HSE predicts that an O atom (bonded to 3 Al at 1.75 to 1.82 Å; 2.6 Å from the defect's centre; 3.3 Å into the amorphous Al2O3 from the interface at the N face (000-1) of GaN) at interstitial H (charge -1; 3.2 Å into the amorphous Al2O3 from the interface at the N face (000-1) of GaN) in a stack of Al2O3 on GaN(0001) (remark: one small model of the interface; the glass has partly ordered; includes a wider rearrangement of the stack) has a net charge on O from ground-state IAO population analysis of -0.91 e.